DFT results

Compound, Symmetry, System, Functional, Remark, Energy of formation [eV]
Sc3Fe7Ga2, C2/m, "neutral Fe vacancy (7-fold site), 36-atom cell, from the pure elements", MACE-MPA-0 (machine-learned potential), -, 1.73
Sr5Pd2Ag, Fmmm, "neutral Sr vacancy (3-fold site), 32-atom cell, from the pure elements", r²SCAN+SOC, doubtful: it includes the strain energy of another functional's geometry, 1.28
Sc5PS4, Immm, "neutral S vacancy (site 2 of 2), 30-atom cell, from the pure elements", PET-MAD-S 1.6 (machine-learned potential), -, 4.33
orthorhombic NiSiTi, Pnma, "Si_Ni^{0} defect, 24-atom cell, chemical potentials of the pure elements", r²SCAN+rVV10, -, 1.28